First-principles data

According to r²SCAN, MgHfPt6 (P4/mmm) has a K0 of 227 GPa.
According to r²SCAN, LaMgZn2Ge2 (P-3m1) has a K0 of 73 GPa.
At the r²SCAN level, La₂Ag₂GeSi (P6̄m2) shows a K0 of 78 GPa.
At the r²SCAN level, Rb₂In₂B₂P₄O₁₆(OH)₂ (P1̄) shows a K0 of 63 GPa.
According to r²SCAN, VAsO₄ (P2₁/c) has a K0 of 94 GPa.
According to r²SCAN, NaBaPdH₃ (P6₃/mmc) has a K0 of 38 GPa.
According to r²SCAN, Sr₂NiSi₂ (C2/m) has a K0 of 47 GPa.
At the r²SCAN level, La₃Mg₂ (I4/mmm) shows a K0 of 30 GPa.